diamond-cubic Ge (space group Fd-3m), S on Ge's site by G0W0@r2SCAN + r2SCAN relaxation energies (remark: an unsure finite-size correction; spin-orbit coupling matters here, and is left out; not converged with the cell's size; not checked against measurements) -> ε(+1/0) − E$_v$ 0.56 eV [observed: Ge (Fd-3m): defect level below the conduction band 0.3 eV (for S, donor (+/0), substitutional)]
V_O defect in the interface region of a-Al$_2$O$_3$ on a-InGaZnO$_4$, 0.7 Å deep in a-InGaZnO$_4$, measured from interface 2 by HISS (remark: one site in one model; one charge is only metastable; a lower structure may be missing; the same calculation in HSE06 missed its lab check) -> E$_t$ − E$_v$ (+2/+1), a-InGaZnO$_4$ 4.85 eV